compound, symmetry, system, functional, result
NiSi2, Pnnm, -, DFT-PBEsol, calculated band gap 0.00 eV
Nb3W6Mo2, "C2/m, no. 12", at the lattice parameters of V3W6Mo2, DFT-PBEsol, average DOS within approximately ±0.4 eV of the Fermi level 0.432 states/eV per atom
lithium hexafluoroplumbate (Li2PbF6), "P321, no. 150", -, PET-MAD-S 1.6 (machine-learned potential), lowest optical phonon frequency at Γ (imaginary shown as negative) 45.38 cm^-1
C18H16N2O4, P-1, -, mBEEF, calculated Eg (direct) 2.984 eV